When FeCoPt (P-6m2) is calculated with EAM (force field), the modulus of rigidity (Hill average) is 60.53 GPa, the modulus of elasticity (Hill average) is 167.2 GPa, the elastic constant C11 is 385.7 GPa, the elastic constant C12 is 210.9 GPa, the elastic constant C13 is 138.0 GPa and the elastic constant C33 is 376.0 GPa. We ran PBEsol on Sn2GeSe3 (P3m1) and found that its elastic constant C11 is 99.70 GPa, its elastic constant C12 is 25.33 GPa, its elastic constant C13 is 35.45 GPa, its elastic constant C33 is 61.19 GPa and its elastic constant C44 is 4.59 GPa. When Y3CuZn2 (P4/mmm) is calculated with WC (remark: doubtful: it includes the strain energy of another functional's geometry), the formation energy is -0.27 eV/atom. We ran rVV10 on the neutral Re vacancy in NiRe2O8 (P-3m1) (supercell of 33 atoms) and found that its total magnetic moment per cell is 7 Bohr magnetons and its maximum spin magnetic moment on a single atom is 1.629 Bohr magnetons.